According to ωB97M-V with measured sublimation enthalpies, the reaction Ru(hfac)2(CO)2(g) + 11 HCHO(g) → Ru(s) + 3 C2H4(g) + 17 CO(g) + 12 HF(g) (hfac: hexafluoroacetylacetonate) (remark: this method missed its lab check) has an enthalpy change of the reaction at 298 K of -1.74 eV.
According to transition-state theory on rev-vdW-DF2//r2SCAN+rVV10, the reaction H* + H* → H2(g) (recombinative desorption) at neighbouring atoms of two dimers in one row (Ge-H and Si-H) on Ge(001) surface with a 2×1 surface unit cell and H termination (2.56 nm² cell) (remark: r2SCAN+rVV10 missed its lab check on barriers) has a base-10 logarithm of the barrier-crossing rate constant in s⁻¹ at 300 °C of -0.7, a base-10 logarithm of the barrier-crossing rate constant in s⁻¹ at 400 °C of 1.4 and a base-10 logarithm of the barrier-crossing rate constant in s⁻¹ at 500 °C of 2.9.
At the hybrid DFT (HSE06) level, vanadium (V, which isn't a vacancy) on Sn's site in rutile SnO2 in P42/mnm (charge 0, spin 1/2, about D2h symmetry, nucleus: Sn with 6 O at 2.06 to 2.08 Å, 3.7 Å from the atom with the most spin, mean of 4 alike) shows a ∫(ρ↑ − ρ↓) dV over the atom's Voronoi cell of 0.002 electrons, a s-projected spin magnetization within the atom's PAW sphere of 0.002 electrons and a PAW-sphere p spin population of the atom of 0.001 electrons.
According to ωB97M-V/C-PCM//B3LYP-D4, the GeH(GeH$_3$)(OH)-GeH$_3$ + H$_2$SO$_5$ reaction in water (Ge–Ge bond oxidation, Ge cluster model) (3 further explicit waters, etchant at 1 mol/L, its parts already together, an alternative to the lowest path found, one-step oxidation) (remark: this method missed its lab check; probably too high, as this functional overestimates saddles with a long O-O bond; ωB97M-V's barriers for Ge and SiGe are far above those from measured etch rates) has a Δ‡G at 25 °C (greatest increase from the reactants or any preceding local minimum) of 115.6 kJ mol⁻¹.
According to HSE06 on r2SCAN geometries, an In atom (bonded to 6 O; 3.40 Å from the defect) at interstitial H (charge -1; as H on metal; nearest metals Ga at 1.6 Å, In at 2.0 Å, In at 3.1 Å, In at 3.3 Å and In at 3.4 Å) in amorphous In-Ga-Zn-O (In:Ga:Zn = 4:1:1) (remark: such values missed their lab check, which had only other elements; a learned potential made the glass; usually not the lowest form at this charge; includes a lasting rearrangement of the glass) has a quadrupole coupling constant C_Q of ¹¹⁵In of -358 MHz.
According to HSE06 on r2SCAN geometries, an O atom (bonded to 3 Ga; to 4 Ga without the defect; 3.56 Å from the defect) at interstitial H (charge +1; as a hydroxyl; nearest metals Ga at 2.4 Å, In at 2.6 Å, In at 2.7 Å, In at 2.8 Å and In at 3.1 Å) in amorphous In-Ga mixed oxide with a molar In-to-Ga ratio of 3:1 (remark: such values missed their lab check; a learned potential made the glass) has a C_Q(¹⁷O) of 3.62 MHz.
At the DFT (r2SCAN) level, interstitial Pt in amorphous HfO$_2$ (mean over cells' lowest sites) (remark: not checked against measurements; a learned potential made the glass) shows an ε(2+/4+) − E$_v$ of 0.68 eV, an ε(0/2+) − E$_v$ of 1.88 eV and an ε(-/0) − E$_v$ of 3.71 eV.
At the RPBE ΔSCF on r2SCAN+rVV10 geometries level, an F atom (in F4W; bonded to W, and to Ta of the surface; one of 3 alike) of reacted WF6 (split into F4W (on Ta) and 2 × F (on Ta)) on bare Ta(110) slab (coverage 0.81 per nm²) (remark: its lab check passed, but had no case like this; other products may be lower) shows an E$_B$(F 1s) (E$_F$ = 0, calibrated to one experimental line) of 685.27 eV.
According to B3LYP-D4/C-PCM, the reaction intermediate for oxidation of the In-Sb bond in InCl$_2$(H$_2$O)-SbH$_2$ (InSb cluster) by aqueous H$_2$O$_2$ (3 further explicit waters, etchant at 1 mol/L, multistep oxidation; at this point: with the bond whole and a new group other than water on the metal) has an interatomic distance r(In-Sb) for the bond to the departing group of 2.785 Å.
According to HISS, interstitial H near the Al$_2$O$_3$/Al$_{0.25}$Ga$_{0.75}$N(0001) interface (0.9 Å into the Al0.25Ga0.75N from interface 2, the N face, (000-1), of Al0.25Ga0.75N against Al2O3, bonded to 1 N at charge +1, bonded to 2 Al at charge -1) (remark: one site in one model; a metastable level in HSE06; the H stays a proton, with its electrons on the stack's own atoms; its depth differs with its charge; the same calculation in HSE06 missed its lab check) has an E$_t$ − E$_v$ (0/-1), Al$_{0.25}$Ga$_{0.75}$N of 2.29 eV.
According to PBEsol on r2SCAN+rVV10 geometries, a shorted capacitor of wurtzite Al0.67Sc0.33N (0001) between Mo(110) electrodes (8 cation planes thick, ordered alloy with zigzag chains of the rarer cation, bcc Mo strained to fit the film, abrupt single-domain model, with Ta in place of the metal of the electrode's first plane at its top interface, polarized toward the top interface) (remark: not checked against measurements) has an out-of-plane electric field in the film (negative when opposite to the polarization) of 2.1 MV/cm.
At the HSE06-D3(BJ)//r2SCAN+rVV10 level, a neutral O atom on C's site in H-terminated 4H-SiC(11$\bar{2}$0) (1.07 nm² cell) (remark: includes a rearrangement of the surface; its k-points omit Γ, so the gap may be too wide) shows a calculated slab band gap with O in the top atomic layer of 3.99 eV, a slab HOMO vs. E$_{vac}$ with oxygen in the top atomic layer of -5.62 eV, a lowest unoccupied level of the slab with O in the top atomic layer, relative to vacuum of -1.64 eV, a calculated E$_g$,slab with O in the second atomic layer, surface states included of 3.40 eV, a HOMO energy of the slab with O in the second atomic layer vs. vacuum of -5.23 eV and an E$_{LUMO}$ of the slab with O in the second atomic layer, referenced to the vacuum level of -1.83 eV.
According to RPBE ΔSCF on r2SCAN+rVV10 geometries, a C atom (bonded to O and Co, and to 2 Si and Ti of the surface; one of 4 alike) of intact adsorbed dicobalt hexacarbonyl tert-butylacetylene on clean (001) face of TiSi$_2$ in the C54 structure (coverage 0.64 per nm²) (remark: not checked against measurements; the thin slab distorts; the surface is metastable, as it has a lower form; partly dissociated, with a bond stretched by over 18%) has a core-level C 1s binding-energy shift (relative to C bonded to O and Co in gaseous CCTBA, a mean over 6 such atoms, after adding the adsorbate-free surface's work function) of -4.68 eV.
According to TASK on r2SCAN+rVV10 geometries, a wurtzite Al$_{0.67}$Sc$_{0.33}$N (0001) film on a Pt(111) bottom contact and under a Pd(111) top contact, electrodes shorted (8 cation planes thick, ordered alloy with zigzag chains of the rarer cation, fcc Pt and fcc Pd strained to fit the film, abrupt single-domain model) (remark: not checked against measurements) has an average electron barrier of the two contacts, poled up minus poled down of -0.33 eV.
At the DFT (r2SCAN) level, an O atom (bonded to 1 In and 3 Zn; 2.91 Å from the defect) at an O vacancy holding one H (charge -1; as H on metal; the missing O was bonded to 1 Ga and 2 Zn; nearest metals Zn at 1.2 Å, Zn at 1.8 Å, Ga at 1.9 Å, Zn at 3.3 Å and Ga at 3.8 Å) in InGaZnO$_4$ (amorphous, low density, 5.53 g/cm³) (remark: such values missed their lab check; a learned potential made the glass; it may ionize in a larger cell; metals trap two of the electrons, and in HSE06 such forms are almost never as stable as charge +1) shows a C_Q(¹⁷O) of 1.71 MHz and an asymmetry parameter of the nuclear quadrupole interaction of 0.77.
At the DFT (PBEsol) level, cleavage through a sheet of Cr on Co sites in the (0001) plane of Co in P63/mmc (4.78 Cr per nm² or 1 per 4 primitive cells of the plane, neutral cell, cut between atomic planes 1.98 Å apart, with Cr on the relaxed surface after cleaving) shows a work function (of the face with Cr) of 5.07 eV.